According to r2SCAN, a defect pair of an As dopant on a Si site and antisite Si on the C sublattice in 4H-SiC [P63mc] (4H, q = -1, C site (4 × Si at 1.88–1.90 Å) + Si site (4 × C at 1.88–1.89 Å)) (remark: such values missed their lab check; the frozen core may make Si's shifts 10 to 20% too large) has a ΔEB(Si 2p) w.r.t. perfect bulk (initial-state approx., 1 atom, 1.1 Å from defect center) of -2.41 eV, an initial-state contribution to the Si 2p XPS binding-energy shift from the pristine crystal, averaged over 3 atoms 2.8 Å from the defect centre of -0.75 eV, a silicon 2p initial-state core-level shift (CLS) in binding energy with respect to the pristine crystal, for the one atom with the lower value among 2 inequivalent types 3.2 Å from the center of the defect of -0.50 eV, an initial-state chemical shift of the silicon 2p binding energy, referenced to the perfect lattice, for the atom with the higher value of 2 distinct kinds lying 3.2 Å from the centre of the defect of -0.42 eV, an initial-state ΔEB(Si 2p) w.r.t. perfect crystal (avg. of 2 atoms at r = 3.6 Å from defect center, lower-valued of 2 site types at this r) of -0.41 eV and an initial-state chemical shift of the silicon 2p binding energy, referenced to the perfect lattice, for the atom with the higher value of 2 distinct kinds lying 3.6 Å from the centre of the defect of -0.34 eV.

According to r2SCAN ΔSCF on r2SCAN+rVV10 geometries, a C atom (bonded to H, 2 C and Ru, and to Mo of the surface) of intact adsorbed RuCp2 on uncovered (110) face of molybdenum (adsorbed at an areal density of 0.89/nm²) (remark: not checked against measurements; partly dissociated, with a bond stretched by over 18%) has a vacuum-referenced C 1s binding-energy shift (work function of the adsorbate-free surface added) vs. C bonded to H, 2 C and Ru in gas-phase bis(cyclopentadienyl)ruthenium of -1.10 eV, an initial-state part of the C 1s shift (relative to C bonded to H, 2 C and Ru in gaseous RuCp2, after adding the adsorbate-free surface's work function) of 1.51 eV and a final-state (screening) part of the C 1s shift (relative to C bonded to H, 2 C and Ru in gaseous RuCp2, after adding the adsorbate-free surface's work function) of -2.61 eV.

According to transition-state theory on r2SCAN+rVV10 with PBEsol's prefactor, an isolated Ir adatom at the A step of stepped Pt(111) (square microfacet) (remark: this method missed its lab check on barriers; functionals disagree on its spin; the slab's magnetism may be an artefact; the prefactor is assumed, and may be tenfold off; only a scale, as the barrier is under 3 kT) has a step-down rate per path via exchange with a step-edge atom at 400 °C of 3e+11 s⁻¹.

At the HSE06 level, a N-vacancy complex in Ge (at the measured lattice, charge -2, spin 1/2, about Cs symmetry, nucleus: Ge with 4 Ge at 2.46 to 2.53 Å, 2.53 Å from the atom with the most spin, mean of 2 alike) (remark: probably depends on the cell's size; sensitive to the k-mesh) shows a spin density integrated over the atom's Voronoi cell of 0.073 electrons, an atomic s spin population ρs (PAW sphere) of 0.009 electrons, a local p-channel spin population (PAW-sphere projection) of 0.033 electrons and an integrated d spin density inside the atomic PAW sphere of 0.002 electrons.

According to HSE06, C on O's site next to a vacancy of O in beta-Ga2O3 [C2/m] (on the O site with 4 Ga neighbours at a mean 2.01 Å and the O site with 3 Ga neighbours at a mean 1.87 Å, net spin 1 μB at charge +3 and 0 μB at charge +2) (remark: one charge is never the lowest (negative U); the pair isn't bound at some charges; such values missed their lab check) has a Franck–Condon relaxation energy in charge state +3 after a vertical transition from charge state +2 of 1.17 eV, a HR factor, q = +3, starting at the q = +2 geometry of 29, an effective phonon energy ħΩ in charge state +3, along the +3/+2 configuration coordinate of 34 meV, a Franck–Condon relaxation energy in charge state +2 after a vertical transition from charge state +3 of 1.27 eV, a HR factor, q = +2, starting at the q = +3 geometry of 30 and an effective phonon energy ħΩ in charge state +2, along the +3/+2 configuration coordinate of 38 meV.

According to r2SCAN, an added Ta atom in a-SiN:H (H content 20 at.%) (charge state +2, EF at midgap, averaged over the lowest-energy site of each cell) (remark: not checked against measurements; the glass is a bond-switching model; the glass settled further in some cells) has an incorporation energy with respect to bulk Ta of 3.31 eV and a solution energy with a gas-phase Ta atom as reference of -4.60 eV.

According to r2SCAN+rVV10, acetic acid adsorbed on GaN(0001), with three F for every four top Ga atoms (adsorbed without dissociation, 0.95/nm²) (remark: the slab has an unscreened polarization field; a bond of the surface opens) has a net atoms-in-molecules (Bader) charge on the adsorbate of 0.14 e and a VL shift upon adsorption of -0.56 eV.

At the rev-vdW-DF2 level, Co_5 cluster on low-cristobalite SiO2(101) with 4.9 single silanol groups per square nanometre (most stable structure located, not reacted with the substrate) (remark: the same calculation in r2SCAN+rVV10 missed its lab check; rests on an intact structure that is metastable against reacting with the surface) shows an average adatom–adatom binding energy per atom of the cluster, isolated-adatom reference (positive = attractive) of 2.04 eV, an energy per atom relative to the bulk metal of 2.48 eV, an Eb = (E_slab + n E_atom − E_cluster/slab)/n of 2.69 eV and an E_3 + E_2 − EN (adsorbed clusters, N the total number of atoms) of 2.95 eV.

At the HSE06 level, H interstitial near the SiO2–Si(110) interface (0.3 Å into the Si from interface 1, bonded to 1 Si at charge +1, bonded to 1 Si at charge -1) (remark: one site in one model) shows a net spin magnetic moment in charge state -1 of 0.00 μB, a nearest-neighbor distance of the H atom, to Si, charge state -1 of 1.550 Å and an IAO partial charge on H (charge state -1) of -0.22 e.

According to rev-vdW-DF2//r2SCAN+rVV10, the reaction AsH2* + H* → AsH* + H2(g) (elimination from an adsorbed fragment; the group's H leaves with the other site's H, and its As atom bonds to that site) at two bonded surface atoms (Ga-AsH2 and As-H) on otherwise unpassivated GaAs(110) surface (slab model with a 1.35 nm² lateral cell) (remark: not checked against measurements) has a reaction energy including product desorption of 0.47 eV.

At the HSE06 level, Ru on Al's site in α-Al2O3 [R-3c] (charge 0, spin 1/2, about C3 symmetry, nucleus: Ru with 6 O at 2.00 to 2.03 Å, part of the defect and with the most spin) (remark: transition-metal guests' couplings missed their lab check; the orbital term is left out, and may be large) shows a one third of the trace of the ¹⁰¹Ru hyperfine tensor of 75.4 MHz and a b(¹⁰¹Ru) [A∥ = a + 2b] of -34.4 MHz.

According to LAK on r2SCAN geometries, bulk ZnSe (F-43m) in which N substitutes for 6.25% of the Se (N_N = 1.4×10²¹ cm⁻³) (periodically doped with neutral impurities, r2SCAN cell parameters from before doping, excluding SOC) (remark: not checked against measurements) has an E_VBM − EF of 0.201 eV and an EC − EF of 2.224 eV.

At the r2SCAN+rVV10 level, SiMe3(NMe2) adsorbed on Cu(100), with half a layer of Cl in fourfold hollows (c(2×2)) (adsorbed without dissociation, 0.99/nm²) (remark: not checked against measurements) shows an electronic adsorption energy ΔE_ads, exothermic negative of -0.58 eV.

At the RPBE on r2SCAN geometries level, a Ga dopant on a C site in Mo2C [Pbcn] (chemical potentials bounded by the elemental phases or spontaneous vacancy formation, competing compounds not considered) (remark: not checked against measurements) shows a solution energy of Ga under Mo-rich conditions, relative to bulk Ga of 4.02 eV and a solution energy of Ga under C-rich conditions, relative to bulk Ga of 4.57 eV.

At the RPBE//rev-vdW-DF2 level, the reaction N2H4* → 2 NH2* on Rh(111) precovered with 11.9 F per nm² (1.01 nm² cell) (remark: the layer rearranges into a higher form than its reference, and a lower one may exist) shows a reverse activation energy relative to the separately adsorbed products of 1.25 eV.

According to PBEsol ΔSCF on r2SCAN+rVV10 geometries, a C atom (in C7H11NZr; bonded to 3 H and N; one of 2 alike) of the adsorbed product of the step O-H* + O-Zr(C5H5)(NMe2)2* → (O)2Zr(C5H5)(NMe2)* + HNMe2 (earlier: ZrCp(NMe2)3 binds at O-H and loses NMe2 as HNMe2) on hydroxylated monoclinic HfO2(-111) surface (2.3 terminal OH/nm², 2.3 bridging OH/nm²) (adsorbed at an areal density of 0.76/nm²) (remark: its lab check passed, but had no case like this; the product may have lower forms) has a BE(C 1s) relative to E_vac of the surface prior to adsorption (single-line experimental calibration) of 290.29 eV.

According to r2SCAN, HfSi2 [Cmcm] (C49-type, c < a < b, shear on the (100) plane in the [001] direction, all other stresses relaxed) (remark: past the first instability in r2SCAN) has an ε⊥ (normal to the slip plane) at shear strain γ = 14% of 2.5 %, an ε⊥ (normal to the slip plane) at shear strain γ = 17.5% of 3.9 %, an ε⊥ (normal to the slip plane) at shear strain γ = 21% of 5.3 %, an ε⊥ (normal to the slip plane) at shear strain γ = 24.5% of 6.9 % and an ε⊥ (normal to the slip plane) at shear strain γ = 28% of 8.5 %.

According to HSE06 on r2SCAN geometries, an In atom (bonded to 6 O; 2.51 Å from the defect) at interstitial H (charge -1; as a hydroxyl; nearest metals In at 2.5 Å, In at 2.6 Å, In at 2.6 Å, In at 2.7 Å and In at 3.0 Å) in amorphous In2O3 (remark: such values missed their lab check, which had only other elements; a learned potential made the glass; it may ionize in a larger cell; metals trap two of the electrons, and in HSE06 such forms are almost never as stable as charge +1; includes a lasting rearrangement of the glass) has a ¹¹⁵In C_Q of 186 MHz.

According to LAK on r2SCAN geometries, a Ga atom (bonded to 5 O; 3.19 Å from the defect) at interstitial H (charge -1; as H on metal; nearest metals Zn at 1.6 Å, Ga at 1.8 Å, Ga at 2.9 Å, Zn at 3.1 Å and Zn at 3.2 Å) in amorphous Ga-Zn-O with Ga:Zn = 2:1 (remark: such values missed their lab check; a learned potential made the glass; usually not the lowest form at this charge) has a quadrupole interaction constant C_Q of the ⁷¹Ga nucleus of -15.2 MHz.

At the r2SCAN level, an O atom (bonded to 3 In; 2.64 Å from the defect) at an O vacancy holding one H (charge -1; as H on metal; the missing O was bonded to 3 In and 1 Ga; nearest metals In at 1.9 Å, Ga at 2.1 Å, In at 2.1 Å, In at 2.6 Å and In at 3.3 Å) in amorphous In-Ga-O with In:Ga = 2:1 (remark: not checked against measurements; a learned potential made the glass; the structure isn't a minimum in HSE06; it may ionize in a larger cell; metals trap two of the electrons, and in HSE06 such forms are almost never as stable as charge +1; without the cell's charged background, about 0.2 eV higher per unit of positive charge; with the core hole its sign may differ) shows an O 1s binding energy shift in the initial-state approximation, relative to the O mean in the pristine film of -0.02 eV and an initial-state chemical shift of the O 1s XPS binding energy from the same atom's defect-free value of -0.13 eV.

At the r2SCAN level, an O atom (bonded to 3 In; 2.80 Å from the defect) at an O vacancy with one H 2.7 Å away (charge -1; as H on metal; the missing O was bonded to 4 In; the metals nearest to the vacant site are In at 1.9 Å, In at 2.3 Å, In at 2.6 Å, In at 2.7 Å and In at 2.8 Å) in amorphous In-Ga-Zn oxide (In:Ga:Zn = 3:1:1) (remark: not checked against measurements; a learned potential made the glass; it may ionize in a larger cell; metals trap two of the electrons, and in HSE06 such forms are almost never as stable as charge +1; without the cell's charged background, about 0.2 eV higher per unit of positive charge; with the core hole its sign may differ) shows an O 1s binding energy shift in the initial-state approximation, relative to the O mean in the pristine film of -0.76 eV and an initial-state chemical shift of the O 1s XPS binding energy from the same atom's defect-free value of 0.16 eV.

At the r2SCAN ΔSCF on HSE06 geometries level, an added N atom (bonded to 1 H at 1.03 Å, 1 Ga at 1.92 Å, 1 Zn at 2.02 Å and 2 Al at 2.08 to 2.20 Å; 0.3 Å into the amorphous InGaZnO4 from the interface) at N on O's site with added H (charge 0; 0.7 Å into the amorphous InGaZnO4 from the interface) in a stack of amorphous Al2O3/amorphous InGaZnO4 heterostructure (remark: atoms' shifts narrowly missed their lab check; one small model of the interface; includes a wider rearrangement of the stack) shows a N 1s BE vs. amorphous InGaZnO4 VBM (calibrated to one measured line) of 395.45 eV.

According to rev-vdW-DF2, an ordered monolayer of the amine C4H11N (R-NH2 → RNH2*, R = butyl) on uncovered (110) surface of TiO2 with the rutile structure (remark: not checked against measurements; sensitive to the slab's thickness; a small difference, which magnifies errors) has a ΔE_rxn per additional molecule for a coverage change from 2.61 to 3.49 nm⁻² (exothermic if negative) of -1.0 eV.

According to r2SCAN, substitutional Tl on the Si site at the 90° Shockley partial dislocation in Si [Fd-3m] (Burgers vector 1/6⟨112⟩, line along ⟨110⟩, glide plane (111), core structure: glide set, with the single-period reconstruction, one defect per 15.4 Å of line) has a nearest-neighbor distance of Tl at the dislocation core, charge state -1 of 2.56 Å, a Löwdin charge on Tl at the dislocation core in charge state -1 of -0.20 e, a distance from the dislocation core center to the most stable site, q = -1 of 3.5 Å and a Voronoi excess volume, before segregation, of its most favourable core site at charge -1 of 6.3 %.